According to r²SCAN on HSE06 geometries, a complex of substitutional oxygen and substitutional magnesium (OC–MgC) in C (No. 227) (charge 0, spin 1, about Cs symmetry, nucleus: Mg with 1 O at 1.73 Å and 10 C at 1.83 to 2.59 Å, part of the defect, 2.43 Å from the atom with the most spin) (remark: the ground state is unsure) has a ²⁵Mg nuclear quadrupole coupling constant of 29.8 MHz and a Voronoi spin population of the atom of 0.066 electrons. At the hybrid DFT (HSE06) level, a complex of a magnesium monovacancy and nitrogen replacing oxygen (VMg–NO) in magnesium oxide MgO (No. 225) (charge 0, spin 1/2, about Cs symmetry, nucleus: Mg with 5 O at 2.03 to 2.16 Å and 1 N at 2.21 Å, 2.21 Å from the atom with the most spin, mean of 2 alike) (remark: this charge is never the stable one) shows a ²⁵Mg nuclear quadrupole coupling constant of 3.08 MHz, a quadrupolar asymmetry parameter η_Q of 0.82, a Voronoi spin population of the atom of -0.002 electrons, a s-orbital spin population in the atom's PAW sphere of -0.001 electrons and a site-projected net spin of p character (PAW sphere) of -0.001 electrons. At the r²SCAN on HSE06 geometries level, a complex of oxygen replacing nitrogen and magnesium replacing boron (ON–MgB) in hexagonal BN (at the measured lattice, charge +1, spin 1/2, about Cs symmetry, nucleus: Mg with 1 O at 1.95 Å and 3 N at 1.95 to 2.12 Å, part of the defect, 1.95 Å from the atom with the most spin) shows a ²⁵Mg nuclear quadrupole coupling constant of -11.3 MHz and a Voronoi spin population of the atom of 0.000 electrons. According to DD-PBE0 on HSE06 geometries, Mg on Hf's site next to a vacancy of O in HfO2 (Pca21) (charge -1, spin 1/2, on the O site with 3 Hf at a mean 2.10 Å, about C1 symmetry, nucleus: Mg with 6 O at 2.10 to 2.47 Å, part of the defect, 3.95 Å from the atom with the most spin) (remark: the electron may be partly the host's own) has a ²⁵Mg nuclear quadrupole coupling constant of -7.48 MHz and a Voronoi spin population of the atom of 0.128 electrons.